formula	case	theory	remark	onset of the O K-edge absorption (where the cross-section reaches 0.25 Mb) [eV]	centroid of the O K-edge absorption (over 528 to 548 eV) [eV]	peak energy of the O K-edge absorption (the only peak) [eV]
non-crystalline InGaZnO4 formed by cooling at 3 kelvin per picosecond	O atom (neighbours Zn at 1.92 Å (which has 4 O), Zn at 1.94 Å (4 O), Zn at 2.12 Å (4 O), In at 2.12 Å (5 O)), quenched sample no. 4, free of defects, convolved with a 1 eV broadening function, energies calibrated on the observed peak of ZnO	LAK with a full core hole on r2SCAN geometries	such values missed their lab check; a learned potential made the glass	532.20	538.66	534.3